{"compound": "bare MgO(100)", "system": "O atom (bonded to C, and to Mg of the surface; one of 2 alike) of intact adsorbed Mo(CO)6, coverage 0.71 per nm²", "method": "r2SCAN on r2SCAN+rVV10 geometries", "remark": "a bond of the surface opens", "Bader charge of O (ground state) [e]": -1.23, "Bader charge of O (with the core hole, counting its charge) [e]": -0.75, "adsorbate's gain of Bader electrons with the core hole (which overstates the charge transfer)": 0.14}
{"compound": "La2O3(0001) (hexagonal phase, clean surface)", "system": "surface O atom (bonded to O and 4 La; 2.1 Å below the adsorbate-free surface's top heavy atom) beside reacted SF6 (split into F4S (on La) and 2 × F (on La)), 0.83 nm⁻² coverage", "method": "r2SCAN on r2SCAN+rVV10 geometries", "remark": "other products may be lower", "Bader charge of O (ground state) [e]": -0.77}
{"compound": "m-ZrO2", "system": "Cl-for-O substitution adjacent to a Sr-for-Zr substitution, O site (3 × Zr, 2.05–2.16 Å), q = +3", "method": "r²SCAN", "Bader charge of O (one atom 1.6 Å from the defect's centre) [e]": -0.98, "Bader charge of O (one atom 1.7 Å from the defect's centre) [e]": -0.97, "Bader charge of Zr (one atom 2.7 Å from the defect's centre) [e]": 2.59, "Bader charge of O (mean over 3 atoms 3.1 Å from the defect's centre) [e]": -1.33, "Bader charge of O (one atom 3.2 Å from the defect's centre) [e]": -1.35, "Bader charge of O (mean over 2 atoms 3.4 Å from the defect's centre) [e]": -1.35}
{"compound": "bare (0001)-oriented β-Si3N4 surface", "system": "O atom (bonded to C; O-C 1.14 Å; one of 2 alike) of intact adsorbed dicobalt hexacarbonyl tert-butylacetylene, 0.67 nm⁻² coverage", "method": "r2SCAN on r2SCAN+rVV10 geometries", "remark": "the surface is metastable, as it has a lower form; partly dissociated, with a bond stretched by over 18%; at best metastable, as a reacted form is lower; a bond of the surface opens; less sure, as electrons probably drifted into a level that the hole pulls down", "Bader charge of O (with the core hole, counting its charge) [e]": -0.67, "adsorbate's gain of Bader electrons with the core hole (which overstates the charge transfer)": 0.42}
{"compound": "adsorbate-free Ta(110)", "system": "O atom (in C5MoO5; bonded to C; one of 2 alike) of the adsorbed product of the step Mo(CO)6 → Mo(CO)5* + CO*, 0.81 nm⁻² coverage", "method": "r2SCAN on r2SCAN+rVV10 geometries", "remark": "the product may have lower forms; a charge-transfer final state, so the main line may lie higher", "Bader charge of O (with the core hole, counting its charge) [e]": -0.72, "adsorbate's gain of Bader electrons with the core hole (which overstates the charge transfer)": 0.87}
{"compound": "bare θ-TaN(0001), ending in Ta", "system": "O atom (in C6MoO6; bonded to C, and to 3 Ta of the surface; one of 2 alike) of reacted Mo(CO)6 (split into C5MoO5 (on Ta) and CO (on Ta)), 1.12 nm⁻² coverage", "method": "r2SCAN on r2SCAN+rVV10 geometries", "remark": "the surface is metastable, as it has a lower form; other products may be lower", "Bader charge of O (ground state) [e]": -1.15, "Bader charge of O (with the core hole, counting its charge) [e]": -0.75, "adsorbate's gain of Bader electrons with the core hole (which overstates the charge transfer)": 0.75, "range of the initial-state O 1s shifts over the like atoms (highest less lowest) [eV]": 0.09}
{"compound": "clean (001) face of TiSi2 in the C54 structure", "system": "O atom (bonded to C; one of 2 alike) of intact adsorbed dicobalt hexacarbonyl tert-butylacetylene, 0.64 nm⁻² coverage", "method": "r2SCAN on r2SCAN+rVV10 geometries", "remark": "the thin slab distorts; the surface is metastable, as it has a lower form; partly dissociated, with a bond stretched by over 18%", "Bader charge of O (ground state) [e]": -1.14, "range of the initial-state O 1s shifts over the like atoms (highest less lowest) [eV]": 0.06}
{"compound": "hafnon (HfSiO4)", "system": "Al-for-Si substitution adjacent to an interstitial H atom, charge 0, atom: O with 1 Al at 1.71 Å and 2 Hf at 2.03 to 2.19 Å, 1.7 Å from the defect", "method": "r²SCAN", "Bader charge of O (ground state) [e]": -1.43, "change in the Bader charge of O (from the perfect crystal) [e]": 0.05}
{"compound": "α-cristobalite SiO2(101) with 4.9 single silanols per nm²", "system": "O atom (in C2H6O2Sb; bonded to H and Sb; accepting an H bond from O, donating an H bond to O) of the adsorbed product of the step O-Sb(OEt)2* + H2O → O-Sb(OH)(OEt)* + EtOH (earlier: Sb(OEt)3 binds at O-H and loses OEt as EtOH), coverage 0.61 per nm²", "method": "r2SCAN on r2SCAN+rVV10 geometries", "remark": "the product may have lower forms; less sure, as electrons probably drifted into a level that the hole pulls down", "Bader charge of O (with the core hole, counting its charge) [e]": -0.79, "adsorbate's gain of Bader electrons with the core hole (which overstates the charge transfer)": 0.17}
{"compound": "monoclinic HfO2", "space_group": "P21/c", "system": "Si on Hf's site next to W on Hf's site, charge +2", "method": "r²SCAN", "Bader charge of O (one atom 1.5 Å from the defect's centre) [e]": -1.15, "Bader charge of O (one atom 1.6 Å from the defect's centre) [e]": -1.22, "Bader charge of O (one atom 2.0 Å from the defect's centre) [e]": -1.49, "Bader charge of O (mean over 2 atoms 2.4 Å from the defect's centre) [e]": -1.49, "Bader charge of O (one atom 2.7 Å from the defect's centre) [e]": -1.27, "Bader charge of O (one atom 2.8 Å from the defect's centre) [e]": -1.29}
{"compound": "monoclinic Ga2O3", "system": "S-for-O substitution adjacent to a Ga self-interstitial, charge +3, on the Ga site with 4 O at 1.84 to 1.87 Å and the O site with 3 Ga at 1.84 to 1.94 Å, atom: O with 4 Ga at 1.90 to 2.15 Å, 1.9 Å from the defect", "method": "r²SCAN", "Bader charge of O (ground state) [e]": -1.30, "change in the Bader charge of O (from the perfect crystal) [e]": 0.00}
{"compound": "(OH + H)/Si(100)-(2×1) (one pair per dimer, all OH on one side of the row)", "system": "surface O atom (bonded to H, and to Si of the adsorbate; donating an H bond to O; 0.6 Å above the adsorbate-free surface's top heavy atom) beside reacted SiCl2 (turned into Cl2HOSi (with OH from the slab, on Si)), 0.85 nm⁻² coverage", "method": "r2SCAN on r2SCAN+rVV10 geometries", "remark": "the surface is metastable, as it has a lower form; other products may be lower", "Bader charge of O (ground state) [e]": -1.50, "Bader charge of O (with the core hole, counting its charge) [e]": -0.93}
{"compound": "clean surface of Al2O3 in the amorphous phase", "system": "surface O atom (bonded to 2 Al, and to Al of the adsorbate; level with the adsorbate-free surface's top heavy atom) beside intact adsorbed AlMe3, 0.90 nm⁻² coverage", "method": "r2SCAN on r2SCAN+rVV10 geometries", "remark": "one small patch, and a learned potential made the glass; at best metastable, as a reacted form is lower", "Bader charge of O (ground state) [e]": -1.68, "Bader charge of O (with the core hole, counting its charge) [e]": -0.95}
{"compound": "indium phosphide (InP)", "system": "O-for-P substitution adjacent to a Sn-for-In substitution, charge 0, atom: O with 3 In at 2.17 Å, part of the defect", "method": "r²SCAN", "Bader charge of O (ground state) [e]": -1.13}
{"compound": "(OH + H)/Ge(100)-(2×1) (one pair per dimer, all OH on one side of the row)", "system": "surface O atom (bonded to C of the adsorbate; accepting an H bond from O; 0.6 Å above the adsorbate-free surface's top heavy atom) beside reacted CO (turned into CHO2 (with OH from the slab, on Ge)), 0.78 nm⁻² coverage", "method": "r2SCAN on r2SCAN+rVV10 geometries", "remark": "other products may be lower", "Bader charge of O (ground state) [e]": -1.23}
{"compound": "rhombohedral LaAlO3", "system": "Ca-for-La substitution adjacent to an interstitial H atom, in the q = 0 charge state", "method": "r²SCAN", "Bader charge of O (one atom 2.8 Å from the defect's centre) [e]": -1.57, "Bader charge of Al (one atom 2.8 Å from the defect's centre) [e]": 2.52, "Bader charge of O (one atom 2.9 Å from the defect's centre) [e]": -1.56, "Bader charge of O (mean over 2 atoms 3.0 Å from the defect's centre) [e]": -1.57, "Bader charge of O (one atom 3.2 Å from the defect's centre) [e]": -1.56, "Bader charge of La (one atom 3.2 Å from the defect's centre) [e]": 2.14}